Calculated properties

Within r2SCAN, MgHg<sub>6</sub>Se<sub>5</sub>Te<sub>2</sub> in No. 160 (-0.8% (0001) biaxial strain) is found to have an average volume per atom of 31 Å^3/atom.
Zr<sub>2</sub>RhP in No. 38 was studied in AM05, where its average volume per atom equals 17 Å^3/atom.
MgLaAlPb<sub>2</sub> in No. 156 was studied in PET-OMat-S (machine-learned potential), where its average volume per atom equals 30 Å^3/atom.
Ba<sub>2</sub>SH<sub>2</sub> in No. 139 was studied in LDA, where its average volume per atom equals 21 Å^3/atom.
ordered CdS<sub>0.6</sub>Se<sub>0.4</sub> in No. 119 (uniaxial strain ∥ [001]: -1%) was studied in Stillinger-Weber (force field), where its average volume per atom equals 26 Å^3/atom.
Within r2SCAN, Ga<sub>5</sub>AlP<sub>2</sub>As<sub>4</sub> in No. 146 (uniaxial strain ∥ [1-100]: +2.4%) is found to have an average volume per atom of 22 Å^3/atom.
Mg3CoMn6O16 in P3m1 was studied in r2SCAN0 (remark: not the ground state), where its average volume per atom equals 10 Å^3/atom.
Within HSE06, Ca<sub>3</sub>PIBr<sub>2</sub> in No. 123 is found to have an average volume per atom of 31 Å^3/atom.
LN-type zinc tin trioxide (uniaxial strain ∥ [1-100]: +1.5%) was studied in rigid-ion Morse (force field), where its average volume per atom equals 11 Å^3/atom.
Within r2SCAN+D3(BJ)-ATM, aluminium(II) oxide in No. 44 is found to have an average volume per atom of 14 Å^3/atom.
K<sub>2</sub>TaNbO<sub>6</sub> in No. 44 (+1% (010) biaxial strain) was studied in r2SCAN, where its average volume per atom equals 13 Å^3/atom.
Within r2SCAN-L, Hf<sub>2</sub>Sn<sub>2</sub>O in No. 164 is found to have an average volume per atom of 20 Å^3/atom.